At the r2SCAN+rVV10 on r2SCAN geometries level, cleavage along the (110) plane of tantalum(IV) carbide (TaC) (Fm3̄m) (cleaved between atomic layers 1.58 Å apart, each surface terminated by both Ta and C) (remark: not checked against measurements; may depend on the slab's thickness; r2SCAN probably overstates the clean faces' magnetism) shows a relaxed cleavage energy (sum over both faces, 1×1 cell) of 7.62 J/m².